DFT results

r2SCAN shifted to the HSE06 gap run on Ca4ErO(BO3)3 [No. 8] (remark: 4f levels left out) finished: direct absorption onset at α = 1 μm⁻¹ = 6.93 eV, theoretical absorption onset relative to the band gap = 0.67 eV, direct absorption onset at α = 10 μm⁻¹ = 7.65 eV, absorption coefficient at 589 nm from direct transitions = 0.00 per μm, η_max of an ideal 0.5 μm thick solar cell (direct transitions only) = 0.0 %